AbA AbA-stacked MoSSe bilayer with the lower layer ordered Se-Mo-S and the upper layer S-Mo-Se, from the bottom, under a vertical pressure of 1 GPa, sites lettered from the bottom, anions in capitals / optB86b-vdW (remark: not checked against measurements; sensitive to the choice of valence shells) / ΔE (ΔH under pressure) vs. AbA BcB stacking: 110.56 meV per unit cell / vertical distance between the nearest atomic planes of adjacent layers: 3.488 Å